Calculated properties

- CuAu-ordered AlGaAs2, phosphorus interstitial, alloy with an ordered atomic arrangement: DD-RSH-CAM nearest-neighbour distance d_NN of P (neighbour: Ga), charge +1 2.25 Å, nearest-neighbour distance d_NN of P (neighbour: Ga), charge -1 2.27 Å